## ZrTe2 (P-3c1)
r2SCAN+D4 results
magnetic moment: 0.00 μ_B/atom

## SnHf7O16 (P1, no. 1)
r2SCAN results
density: 9.70 g/cm^3
formation energy with respect to competing phases: 21 meV atom⁻¹
E_coh per atom: 7.42 eV/atom